Simulation summary

- α-quartz GeO2 (P3221), (0001) surface, 5.8 Å film: PBE ionization potential 8.18 eV
- orthorhombic magnesium metasilicate (Pnma, #62), (001) surface plane, slab thickness = 9.7 Å: PBEsol ionization potential 6.71 eV